We ran HSE06 (partly with r2SCAN force constants) + T-matrix and Boltzmann transport on iodine at the carbon position in 4H-SiC (4H polytype, C(h) site, q = +3, no phonon-carrier scattering, defect concentration 1×10²⁰ cm⁻³) (remark: the same calculation in r2SCAN missed its lab check on dopants that give free carriers; the defect's scattering is probably a little low; from a small supercell, whose images affect the defect strongly) and found that its average phonon-defect relaxation rate 1/τ at 2 THz, force-constant change only is 0.14 ns⁻¹, its average phonon-defect relaxation rate 1/τ at 3 THz, force-constant change only is 0.72 ns⁻¹, its average phonon-defect relaxation rate 1/τ at 4 THz, force-constant change only is 2.5 ns⁻¹, its average phonon-defect relaxation rate 1/τ at 6 THz, force-constant change only is 30 ns⁻¹, its average phonon-defect relaxation rate 1/τ at 8 THz, force-constant change only is 190 ns⁻¹ and its average phonon-defect relaxation rate 1/τ at 12 THz, force-constant change only is 110 ns⁻¹.